Task: estimate the r2SCAN result for O at the Σ11 [1-10] symmetric tilt grain boundary with (113) boundary plane in fcc Rh (interstitial, 2.78 solute atoms per nm²).
Answer: shortest O-Rh contact 1.98 angstrom, Q_Bader of solute O -0.91 e and expansion normal to the boundary relative to the clean boundary 0.14 angstrom